Computed values

Crystal, Space group, System, Method, Remark, Result
Pt2TiScCa, "I-4m2, No. 119", "(100) surface, 8.7 Å film", HISS, doubtful: it includes the strain energy of another functional's geometry, E_surf 1.36 J m⁻²
GaZr2, "P63/mmc, No. 194", "point defect V_Zr[0] (14-fold site), 36-atom cell, Ga-rich", PET-OMat-S (machine-learned potential), -, defect formation energy 0.50 eV
RhRu5Ta6, "C2/m, No. 12", "(110) surface, 8.1 Å film", HSE06, -, E_vac − E_F 4.17 eV
ordered GaP0.4Sb0.6, "R3m, No. 160", -, PBEsol, without LO-TO splitting, highest-frequency Γ mode without LO–TO splitting 349 1/cm
ordered PdNiGe0.5Si0.5, "P4mm, No. 99", -, HSE06, -, DOS near E_F (about ±0.4 eV) 0.133 states/eV per atom
MnTlCs2Cl6, -, "film, in (110) orientation,, about 8 Å thick (on the ordered crystal's own axes), with Br for the outermost Cl", HSE06, doubtful, theoretical E_gap 0.59 eV
Co3MnSe4, "P-43m, No. 215", "point defect Fe_Mn, 1 in 4", PBEsol, doubtful, net magnetic moment of the simulation cell (spin only) 5.879 μB
Sn2Nb, "I4/mcm, No. 140", "(100) surface, 10.3 Å film", r2SCAN+rVV10, doubtful: it includes the strain energy of another functional's geometry, E_surf 1.84 J m⁻²
VTeSe4, P-1, "sheet, 2 layers", TM, -, DOS near E_F (about ±0.2 eV) 0.373 states/eV per atom
WTaS3Se, "P1, No. 1", "point defect Bi_Ta (next to 6 S), 1 in 4", r2SCAN, -, DOS near E_F (about ±0.4 eV) 0.356 states/eV per atom
Mg7Sb, "P-6m2, No. 187", "point defect Cd_Mg (site 2 of 3), 1 in 42", PBEsol, -, DOS near E_F (about ±0.4 eV) 0.398 states/eV per atom
ordered Y2Si0.5Ge0.5S, "I-4m2, No. 119", "point defect As_Ge, 1 in 4", PET-MAD-S 1.6 (machine-learned potential), -, substitution energy E_sub -1.69 eV
CaRhCoP2, I-4m2, "neutral Rh-on-Co antisite, 25-atom cell, from the pure elements", r2SCAN+rVV10, doubtful: it includes the strain energy of another functional's geometry, defect formation energy -0.70 eV
AlScYMg, "F-43m, No. 216", -, r2SCAN, -, unit cell dimension a 7.149 Å
Al8CoTi3, "P2/m, No. 10", -, HSE06, -, DOS near E_F (about ±0.4 eV) 0.326 states/eV per atom
Bi2In3Ba, "C2/m, No. 12", -, r2SCAN, without LO-TO splitting, highest-frequency Γ mode without LO–TO splitting 144 1/cm